K2Na2HgAs2 (R-3m)
functional: GGA-PBEsol
ΔH_f: -0.38 eV per atom

MnBiVO5 (P1), Cr replacing Mn (Cr_Mn), 1 in 4
functional: GGA-PBEsol
net spin magnetisation per cell: 1 Bohr magnetons
maximum local spin moment: 3.973 Bohr magnetons

PbSnSSe (R-3m), (10-10) facet, 4.8 Å film
functional: rSCAN
remark: doubtful: a label or description may not fit the structure that was computed
electron affinity (EA): 4.18 eV

hexagonal CrSi2, Co replacing Si (CoSi), 1 in 18
functional: SCAN
remark: doubtful: it includes the strain energy of another functional's geometry
substitution energy: 0.55 eV

FrLiZnPo2 (I-4m2), (100) facet, 6.8 Å film
functional: HSE
average nearest-neighbor distance: 2.951 Å
height difference between the highest and lowest nuclei in the film: 5.153 Å
smallest interatomic separation: 2.652 Å

Cd4SSe2Te (I-42m), (100) facet, 12.2 Å film
functional: HISS
remark: doubtful: the cell's symmetry or starting geometry may have kept it from a lower structure
calculated smallest direct gap: 1.384 eV

Ca3RhSn3 (C2/m), (110) facet, 8.4 Å film
functional: PET-OMat-S (machine-learned potential)
surface energy γ: 0.74 J m-2

LaPd4Se2 (P42/mnm), S substituting for Se, 1 in 8
functional: GGA-PBEsol
substitution energy: -0.11 eV

cubic K2SiF6 (Fm-3m)
functional: GGA-PBEsol
static dielectric constant ε_0: 5.9

B1 ZrC, B replacing C (BC), 1 in 16
functional: GGA-PBEsol
substitution energy: 1.05 eV

Tc2P3 (C2/m)
functional: HSE
remark: doubtful: it includes the strain energy of another functional's geometry
ΔH_f: -0.70 eV per atom

Mg2NiCu (Fm-3m), (110) facet, 4.3 Å film
functional: GGA-PBEsol
E_vac − E_F: 3.51 eV

HfZrSe6 (P-1)
functional: HSE06+D3
average bond length from Zr to its 8 closest atoms: 2.766 Å

Fe3N2 (Pnma), (001) facet, 22.0 Å film
functional: SevenNet-l3i5 (machine-learned potential)
surface energy γ: 1.35 J m-2

RbAgS3 (C2/c)
functional: LDA
remark: doubtful: it includes the strain energy of another functional's geometry
ΔH_f: -0.51 eV per atom

Cu2Sn (P4/nmm), Cd substituting for Sn, 1 in 8
functional: PET-OMAD-S (machine-learned potential)
substitution energy: 0.41 eV

Mg2La3Pt2AuIn (Amm2), (010) facet, 13.2 Å film
functional: MACE-MPA-0 (machine-learned potential)
surface energy γ: 0.95 J m-2

CaPbO3 (Pnma), (100) surface, 5.9 Å film
functional: HSE
calculated electronic band gap: 2.35 eV

K3YCl6 (R-3), neutral native Cl interstitial (Cl_i), 30-atom cell, from the pure elements
functional: r2SCAN+rVV10
remark: doubtful: it includes the strain energy of another functional's geometry
defect formation energy: 0.43 eV

B2 RuSi, Pb replacing Ru (PbRu), 12.5% Pb
functional: optB88-vdW
electronic density of states near the Fermi level (within about 0.4 eV): 0.621 states/eV per atom

Ni2Sn3 (P63/mmc), (0001) facet, 6.2 Å film
functional: GGA-PBEsol
E_vac − E_F: 3.86 eV

Zn2SnSiP4 (I-4)
functional: r2SCAN+rVV10
calculated width of the largest electronic gap close to E_F: 1.427 eV
calculated gap between the highest occupied and lowest unoccupied levels: 1.427 eV

Hf2Nb2TiC5 (R3m), W replacing Ti (WTi), 1 in 4
functional: r²SCAN
lattice parameter a: 3.191 Å
unit-cell edge length c: 39.07 Å
mean dopant-site bond length (CN = 6): 2.203 Å
volumetric strain based on volume per atom: -0.116 %

Cd2Au2InSn (P-4m2)
functional: RPA@r2SCAN
ΔE_mix vs. F-43m CdAuSn and F-43m CdAuIn: 0.842 meV per atom